Calculated properties

Ir(C2H4)2(acac) adsorbed on the (111) facet of iridium precovered with 11.2 Al per square nanometre, 1.61 nm² cell, acac: acetylacetonate | rev-vdW-DF2 (remark: this method missed its lab check on clean surfaces; the surface itself rearranges; an adsorbed state may be short-lived; the search may have missed a lower arrangement of the layer) | surface binding energy of the adsorbate, E_b (negative if bound) -3.65 eV
N on O's site near the interface of monoclinic HfO2(001) on amorphous SiO2, 0.5 Å into the monoclinic HfO2 from interface 2, at a site bonded to 2 Hf + 1 Si | TASK (remark: one site in one model; involves a charge at which the stack's own anions bond to each other; the same calculation in HSE06 missed its lab check) | +2/+1 transition energy with respect to the valence-band top of monoclinic HfO2 0.37 eV | +1/0 transition energy with respect to the valence-band top of monoclinic HfO2 0.48 eV
P21/c monoclinic phase of Hf0.5Zr0.5O2 with Ce dopants occupying 12.5% of cation sites, epitaxially strained to the (001) plane of the polar phase at 0% biaxial strain, in its own lowest-energy orientation, single Hf14Zr14Ce4O64 SQS | r2SCAN (remark: not checked against measurements) | total energy relative to the ferroelectric orthorhombic (Pca2_1) film -19.0 meV per formula unit
anion-site S-doped P21/c monoclinic ZrO2 at 1.56% of anion sites, supercell of Zr32O63S, σ_ij = 0 for all components | r2SCAN+rVV10 (remark: not checked against measurements) | B_H 171 GPa | G_H 95 GPa